amorphous 3:2:1 indium-gallium-zinc oxide, In atom (bonded to 6 O; 3.34 Å from the defect) at an O vacancy holding one H (charge -1; as H on metal; the missing O was bonded to 2 In and 1 Ga; nearest metals In at 1.9 Å, In at 2.1 Å, Ga at 2.4 Å, Ga at 3.3 Å and Ga at 3.4 Å) by r2SCAN (remark: not checked against measurements; a learned potential made the glass; it may ionize in a larger cell; metals trap two of the electrons, and in HSE06 such forms are almost never as stable as charge +1; without the cell's charged background, about 0.2 eV higher per unit of positive charge; with the core hole its sign may differ) → In 1s XPS binding energy shift (initial-state approximation) referenced to the mean of all In sites in the defect-free film -0.44 eV, In 1s binding energy shift in the initial-state approximation, relative to the same atom without the defect -0.04 eV
hydrogen interstitial defect in a-In-Sn-O, In/Sn = 1/1, site-averaged by HSE06 (remark: a learned potential made the glass; not checked against measurements) → lowest single-hop barrier for proton transfer to another O, charge +1 0.80 eV
reactant complex of the gas-phase abstraction Co(tmeda)Cl2 + Cl → Co(CH3N(CH3)CH2CHN(CH3)CH3)Cl2 + HCl, triplet; tmeda: tetramethylethylenediamine by ωB97X-D3(BJ) → distance between the C and H atoms whose bond is broken in the reaction 1.10 Å, C-H Mayer bond order (bond broken by the reaction) 0.90, r(Cl–H) for the bond made in the reaction 2.62 Å, MBO(Cl–H) for the bond formed during the reaction 0.03
hydroxylated monoclinic HfO2(-111), with 2.3 terminal OH and 2.3 bridging OH per nm², band of the O-H stretch of weakly hydrogen-bonded OH bonded to Hf (one mode per cell) at the reacting site after the step O-H* + RuCp2 → O-Ru(C5H5)* + CpH, 1.3 nm² cell by r2SCAN+rVV10 (remark: not checked against measurements; the product may have lower forms) → IR intensity per cell with the field normal to the surface 11 km/mol
clean m-ZrO2(-111), F atom (bonded to Si; F-Si 1.58 Å) of intact adsorbed SiF4, θ = 0.75 nm⁻² by HSE06 ΔSCF on r2SCAN+rVV10 geometries (remark: not checked against measurements; at best metastable, as a reacted form is lower) → F 1s binding energy shift relative to F bonded to Si in gas-phase SiF4 -3.18 eV
MgO (Fm-3m), Al on Mg's site next to Sc on Mg's site, charge +1, spin 1/2, about C2v symmetry, nucleus: Al with 6 O at 1.93 to 1.99 Å, part of the defect, 3.02 Å from the atom with the most spin by r2SCAN on HSE06 geometries (remark: the isotropic part lacks core polarization) → a_iso(²⁷Al) 87.7 MHz, ²⁷Al anisotropic hyperfine constant b (A∥ = a + 2b) 0.43 MHz
a shorted capacitor of wurtzite Zn0.67Mg0.33O (0001) between Mo-ended MoN(0001) electrodes, 8 cation planes thick, ordered alloy with zigzag chains of the rarer cation, NiAs-type MoN strained to fit the film, single domain by PBEsol on r2SCAN+rVV10 geometries (remark: not checked against measurements; an interface reacted; carriers spilled into the film in r2SCAN+rVV10, so barriers and fields reflect a pinned band edge, not the interface) → normal component of the electric field within the film (negative if directed against the polarisation) -2.0 MV/cm
decomposition of surface-bound O3 to surface-bound O2 and O on Rh(111) with 9.9 coadsorbed CO per nm², 1.01 nm² surface supercell by r2SCAN+rVV10//rev-vdW-DF2 (remark: not checked against measurements; it may split as it lands; the slab's lower magnetic state isn't used) → energy change of the surface reaction, each species adsorbed on its own -2.12 eV
bare AlAs (110) surface, reaction P2(g) → P2* (adsorption of a growth species), 1.36 nm² surface cell by RPBE//r2SCAN+rVV10 (remark: not checked against measurements) → E_adsorption (negative means bound) -0.53 eV
ordered In0.25Al0.75As (P-43m), N_i defect, ordered phase of the alloy by r2SCAN (remark: this charge state isn't settled) → nearest-neighbour distance dNN of N (neighbour: Al), charge +1 1.78 Å
SiH3CH3 adsorbed on a silicon-terminated TaSi2(10-12) slab precovered with 7.9 bromine atoms per nm², 1.53 nm² surface supercell by rev-vdW-DF2 (remark: the surface itself rearranges; an adsorbed state may be short-lived; the layer has a lower arrangement that the search missed; may include a further rebuilding of the surface) → Bader net charge Q_ads 0.00 e, ΔΦ_ads 0.02 eV, harmonic ν_max of the adsorbate 3023 1/cm
amorphous SiO2 of low density, reaction Si-O + NH3 → Si-NH2 + H-O of one molecule with one Si-O bond, at one 1.61 Å bond picked as typical, with the attacked Si bonded to 4 O, and the leaving O to 2 Si at an angle of 146° to the bond by transition-state theory on r2SCAN+rVV10 (remark: not checked against measurements; the glass is a bond-switching model; rough, as the saddle's unstable mode wasn't resolved; the starting state may be no true minimum; no tunnelling or back reaction) → log₁₀ A (pre-exponential factor A in s⁻¹, with zero-point correction, 25 °C) 10.7, lg k at 400 °C (rate constant k in s⁻¹, reactant molecule already beside the bond) -5.5, log₁₀ A (pre-exponential factor A in s⁻¹, with zero-point correction, 400 °C) 10.2, lg k at 900 °C (rate constant k in s⁻¹, reactant molecule already beside the bond) 1.0, log₁₀ A (pre-exponential factor A in s⁻¹, with zero-point correction, 900 °C) 10.0
argutite (germanium dioxide), Ga_Ge defect, charge 0, spin 1/2, about Cs symmetry, nucleus: O with 3 Ge at 1.89 to 1.90 Å, 2.64 Å from the atom with the most spin, mean of 2 alike by DD-PBE0 on HSE06 geometries → ¹⁷O isotropic hyperfine coupling constant -4.05 MHz, anisotropic ¹⁷O hyperfine coupling constant b (A∥ = a + 2b) -5.83 MHz, CQ(¹⁷O) 7.62 MHz, spin-up minus spin-down electron count in the atom's Voronoi cell 0.029 electrons
clean (110) surface of GaP, etch step (*Br)(*P)GaBr2 → the surface without it + GaBr3(g) (GaBr3 leaving; once the site has reacted with 3 Br2), surface unit cell of 1.25 nm² by RPBE//r2SCAN+rVV10 (remark: not checked against measurements; no saddle was found) → activation barrier -0.34 eV, Ea,overall (largest rise from any state to a later one, incl. desorption) 0.00 eV
LaCl3(10-10), ligand transfer Cl* + Hhfac → hfac* + HCl, which hands hfac to a top La atom (originally bonded to 8 Cl), surface unit cell of 1.96 nm² by transition-state theory on ωB97M-V//r2SCAN+rVV10 (remark: r2SCAN+rVV10 missed its lab check on barriers; the products lie above the transition state) → log10 of the rate per vacant site in s⁻¹ for barrier crossing from the gas phase, 1 Torr and 150 °C 4.5, log10 of the rate per vacant site in s⁻¹ for barrier crossing from the gas phase, 1 Torr and 250 °C 3.6, log10 of the rate per vacant site in s⁻¹ for barrier crossing from the gas phase, 1 Torr and 350 °C 3.1, log10 of the surface reaction rate constant in s⁻¹ at 150 °C, from the adsorbed state 5.6, log10 of the surface reaction rate constant in s⁻¹ at 250 °C, from the adsorbed state 7.0, log10 of the surface reaction rate constant in s⁻¹ at 350 °C, from the adsorbed state 8.0
rutile TiO2 (P42/mnm), Re on Ti's site, net spin 2 μB at charge +1 and 3 μB at charge 0, in a metastable form at charge +1 by HSE06 (remark: the carrier changes its orbital on the way; depends on the cell's size; from an extrapolated curve; such barriers missed their lab check, and real ones can be far lower) → classical electron capture barrier at charge +1 from the configuration coordinate diagram 0.03 eV
gaseous Ru(NHSi(OSiH3)3)Cp(CO)2 by ωB97X-D3(BJ) → permanent dipole moment 4.63 D
4H-silicon carbide (P63mc), nearest-neighbor Cl_C–B_Si pair, 4H polytype, charge -1, spin 1/2, on the hexagonal site of C and the quasi-cubic site of Si, about C1 symmetry, nucleus: Si with 3 C at 1.83 to 1.84 Å and 1 Cl at 2.44 Å, with the most spin by DD-PBE0 on HSE06 geometries → spin-up minus spin-down electron count in the atom's Voronoi cell 0.293 electrons
Cl-for-O substitution in the TiN(001)/a-HfO2/TiN(001) stack, N = 8.6×10¹³ cm⁻², 2.4 Å from the electrode's outermost plane at interface 1, site with 2 Hf and 1 Ti bonds by HSE06 (remark: one site in one model; includes a wider rearrangement of the stack; only its sign was checked against measurements) → Δφbn (positive if EWF rises) -0.11 eV
aqueous reaction HOOCCOOH + W(O)2(OH)(OW(O)2(OH)) → W(O)2(OH)(OC(O)(C(O)(OH))) + W(O)2(OH)2, 1 molar in pure water, molecules treated as undissociated, explicit solvent omitted by LC-ωPBE-D3(BJ)/SMD//B3LYP-D4 (remark: checked against only a few measurements) → Gibbs free energy change for the reaction at 25 °C 35.2 kJ/mol
zinc-blende cadmium telluride (F-43m), Nb_Cd defect, total magnetization (μB): 1 for q = +2, 2 for q = +1 by r2SCAN + one-dimensional multiphonon theory with HSE06 coupling (remark: one charge would lose its carrier to a band; other routes probably dominate; depends on where the coupling is taken; such values missed their lab check badly, and real capture can be far faster) → direct multiphonon hole capture cross-section at 300 K, charge state +1 2.2e-23 cm²
(0001) surface of β-Si3N4 bearing 6.0 NH2 and 6.0 NH per square nanometer, band of the antisymmetric Mo-Cl stretch of Cl bonded to Mo (one mode per cell) at the reacting site after the step N-MoCl4* + NH3 → N-MoCl3(NH2)* + HCl (earlier: MoCl5 binds at N-H and loses Cl as HCl; one surface proton had also moved), 1.5 nm² supercell by PBEsol (remark: the product may have lower forms) → average length of the stretching bonds 2.357 Å
ZnO, layered hexagonal, buckling suppressed by constraint, Ti dopant on 4.17% and compensating V_cation on 4.17% of cation sites, fully relaxed, single Zn44Ti2O48 SQS by LDA (remark: not checked against measurements) → a 3.370 Å, lattice parameter c 4.417 Å
Mg at the coincidence interface of Rh(111) with β-Si3N4(0001), one solute atom per 1.56 nm², matched at 25:3 surface cells, rotated by 30°, Si3N4 strained by 2% and 2% by RPBE (remark: not checked against measurements; an idealized interface, with no sites tried inside the Si3N4) → minimum segregation energy over all sites, relative to a substitutional site in bulk Rh (negative if bound) -0.68 eV
F loss from TaF5* to give TaF4* and F* on the Al-terminated (110) facet of Al3Ta already carrying 17.9 Ta adatoms per nm², 1.4 nm² surface supercell by harmonic transition-state theory on r2SCAN+rVV10//rev-vdW-DF2 (remark: the same calculation in rev-vdW-DF2 missed its lab check on clean surfaces' barriers; may be too fast, as any rise to the separated fragments isn't counted) → base-10 logarithm of the reactive sticking coefficient at 300 °C 0.0
reaction Ni(CH2CHCH2)2* → Ni(CH2CHCH2)* + CH2CHCH2* on Si-terminated NiSi2(111) precovered with 2.6 N(CH3)2 per nm², 1.15 nm² surface supercell by r2SCAN+rVV10//rev-vdW-DF2 (remark: the same calculation in rev-vdW-DF2 missed its lab check on clean surfaces' barriers) → activation energy (Ea) relative to the adsorbed reactant state 0.26 eV, TS energy vs. gas-phase reactant -2.10 eV, TS energy shift, covered minus clean surface, gas-referenced 0.93 eV
the gas-phase protolysis W(CH3O)Cl4 + CH3OH → W(CH3O)2Cl3 + HCl by PW6B95-D3(BJ)//ωB97X-D3(BJ) (remark: the same calculation in ωB97M-V missed its lab check on activation energies; strong spin-orbit coupling is left out) → 298 K activation enthalpy for the doublet channel measured from the separated-reactant asymptote -17.9 kJ/mol
hafnium carbide (Fm-3m), Ru in solid solution, rich limits from the elemental reference phases or the onset of spontaneous vacancy formation, neglecting secondary compound phases by optB86b-vdW on r2SCAN geometries (remark: the same calculation in r2SCAN missed its lab check; this route is in doubt) → activation energy for Hf-vacancy-mediated diffusion at equilibrium under Hf-rich conditions, referenced to the most stable site 11.57 eV, equilibrium activation energy Q for diffusion via Hf vacancies in the C-rich limit, measured from its lowest-energy site 10.15 eV
interstitial H near the interface of SiO2 on Si0.75Ge0.25(110) strained to Si, 0.4 Å into the amorphous SiO2 from interface 1, bonded to 1 Si at charge +1, bonded to 1 Si at charge -1 by r2SCAN (remark: one site in one model; shallow levels aren't counted; its rebonding leaves an atom further out short of a bond) → stable charge state at the VBM of Si0.75Ge0.25 1 e, favored charge state under n-type-limit conditions, EF = EC of Si0.75Ge0.25 -1 e
TiSi2 (Fddd), Re migration by the interstitial mechanism, axes a < b < c by r2SCAN → q_Bader(Re) at the transition state -1.73 e, m_Re at the TS 0 μ_B, relaxation volume ΔV_rel at the transition state 28.9 Å³, closest Re-Si contact in the saddle-point configuration 2.30 Å, closest Re-Ti contact in the saddle-point configuration 2.58 Å
reaction Ru(cymene)(chd)* → Ru(cyclo[C(CH(CH2)(CH3))CHCHC(CH3)CHCH])(chd)* + H* on Ru(10-15), chd: 1,3-cyclohexadiene, cymene: p-cymene by harmonic transition-state theory on r2SCAN+rVV10//rev-vdW-DF2 (remark: the same calculation in rev-vdW-DF2 missed its lab check on barriers; an adsorbate's ring lies on the surface, and has nearly left its metal) → base-10 logarithm of the forward reaction rate constant in s⁻¹ at 200 °C 6.8, base-10 logarithm of the forward reaction rate constant in s⁻¹ at 300 °C 7.8, base-10 logarithm of the forward reaction rate constant in s⁻¹ at 400 °C 8.5, log10 of the reverse reaction rate per site in s⁻¹ at unit coverages and 300 °C 7.1
hydrogen interstitial defect in a-In-W-O, In/W = 5/1, 165-atom supercell, sample 4, EF at the CBM, referenced to ½H2 by r2SCAN (remark: a learned potential made the glass; the activation energy is too high, to judge by measurements on In-Ga-Zn oxides) → sum of the lowest formation energy and the long-range migration barrier, charge +1 0.20 eV